DFT results

Al3O3N (R-3m) / r2SCAN / total magnetic moment per atom: 0.00 μB/atom
rhombohedral MnCoMg2O4 (R3m) / r²SCAN+U / total magnetic moment per atom: 0.00 μB/atom
rhombohedral TlPtLi3 (R3m) / PBEsol / total magnetic moment per atom: 0.00 μB/atom
demicheleite-(Cl) (bismuth sulfochloride) / HSEsol / total magnetic moment per atom: 0.00 μB/atom
orthorhombic CoTa8Te (Cmcm) / r²SCAN+rVV10 / total magnetic moment per atom: 0.00 μB/atom
LuAgSe2 (P-3m1) / r²SCAN+rVV10 / total magnetic moment per atom: 0.00 μB/atom
Cs3NiO2(O2)2 (P-1) / r²SCAN+U / total magnetic moment per atom: 0.10 μB/atom
trigonal Ru3Mo3H5 (P3m1) / r2SCAN / total magnetic moment per atom: 0.00 μB/atom
monoclinic ZnErF5 (P21/m) / r2SCAN (remark: 4f moments left out) / total magnetic moment per atom: 0.00 μB/atom
trigonal zirconium disulfide (ZrS2) (P-3m1) / HSE06+D3 / total magnetic moment per atom: 0.00 μB/atom
cubic ZnIr2V (Fm-3m) / PBE / total magnetic moment per atom: 0.24 μB/atom
cubic AlBaLiF6 (F-43m) / r²SCAN0 / total magnetic moment per atom: 0.00 μB/atom